Computed values

At the DFT-PBEsol level, Li substituting for As in Cu3AsS4 [I-42m] (1 in 4) shows a DOS within ~0.4 eV of EF of 0.484 states/eV per atom.
According to DFT-r2SCAN, an Al-for-Pt substitution in tetragonal Fe6CoPt [I4/mmm, No. 139] (substituted fraction x = 1/4) has a DOS within ~0.4 eV of EF of 0.430 states/eV per atom, an electron spin polarization in an energy window around EF of -38.53 %, a total magnetic moment per cell of 74.76 μB and a largest local magnetic moment (spin contribution) of 2.926 μB.
According to rev-vdW-DF2, a Mo-for-Ta substitution (12-fold site) in orthorhombic Ta3B4 [Immm, No. 71] (substituted fraction x = 1/15) has a DOS within ~0.4 eV of EF of 0.289 states/eV per atom.
At the vdW-DF-cx level, Mg4Pt4Zn3In [P-43m] (remark: doubtful) shows a DOS within ~0.4 eV of EF of 0.370 states/eV per atom.
At the DFT-r2SCAN level, a Hg-for-Al substitution in tetragonal LaZn2Al2 [I4/mmm, No. 139] (substituted fraction x = 1/10) shows a DOS within ~0.4 eV of EF of 0.332 states/eV per atom.
At the DFT-r2SCAN level, an Ag-for-Ni substitution in Cu3Au-type PtNi3 (substituted fraction x = 1/24) shows a DOS within ~0.4 eV of EF of 1.107 states/eV per atom, an electron spin polarization in an energy window around EF of -71.28 %, a total magnetic moment per cell of 21.87 μB and a largest local magnetic moment (spin contribution) of 0.927 μB.
At the DFT-PBEsol level, Cr3Si-type Mo3Al shows a DOS within ~0.4 eV of EF of 0.437 states/eV per atom.
At the DFT-r2SCAN level, monoclinic TaW4Mo [P21/m, No. 11] shows a DOS within ~0.4 eV of EF of 0.383 states/eV per atom.
According to DFT-PBEsol, a neutral vanadium-on-Zn antisite in tetragonal VZn2Ga [P4/mmm, No. 123] (32 atoms/cell) has a DOS within ~0.4 eV of EF of 0.458 states/eV per atom.
According to DFT-r2SCAN, the neutral Ge vacancy (next to 2 Au and 1 Ge) in monoclinic Ba3Au2Ge4 [C2/m, No. 12] (27 atoms/cell) has a DOS within ~0.4 eV of EF of 0.488 states/eV per atom.
At the WC level, a Sb-for-P substitution in hexagonal HfZrAsP [P63mc, No. 186] (substituted fraction x = 1/8) shows a DOS within ~0.4 eV of EF of 0.299 states/eV per atom.
According to DFT-PBEsol, orthorhombic La3PdGe3 [Imm2, No. 44] has a DOS within ~0.4 eV of EF of 0.774 states/eV per atom.